A tellurium dopant on an oxygen site in cubic indium(III) oxide (charge state 0) was studied in r2SCAN (remark: such values missed their lab check, which had only other elements), where its initial-state In 3d core-level shift ΔE_B with respect to the perfect crystal for the atom at 2.5 Å from the defect centre equals 0.51 eV, its ΔE_B(In 3d) relative to the perfect crystal (initial state, mean of 2 atoms 2.6 Å from the defect centre) equals 0.43 eV, its initial-state In 3d core-level shift ΔE_B with respect to the perfect crystal for the atom at 2.7 Å from the defect centre equals 0.41 eV and its initial-state In 3d core-level shift ΔE_B with respect to the perfect crystal for the atom at 3.5 Å from the defect centre equals 0.10 eV.